Simulation summary

Hf2Ti3CN4 [R-3m, No. 166], neutral N-site vacancy (next to 6 Ti), 40-atom simulation cell by r²SCAN => average nearest-neighbor outward relaxation at the defect site 0.086 Å, largest displacement of a host atom 0.087 Å
TiWSi4 [F222, No. 22], neutral Ti-site vacancy, 36-atom simulation cell by GGA-PBEsol => average nearest-neighbor outward relaxation at the defect site -0.047 Å, largest displacement of a host atom 0.151 Å